DFT results

GGA-PBEsol gives Pt5Cu2Ga [No. 55] an average DOS within approximately ±0.4 eV of the Fermi level of 0.639 states/eV per atom, a Voigt–Reuss–Hill shear modulus of 69.78 GPa, a modulus of elasticity (Hill average) of 190.7 GPa, a ν (Hill average) of 0.366, an isotropic aggregate V_P of 4.361 km/s and a S-wave velocity of the polycrystalline material of 2.004 km/s.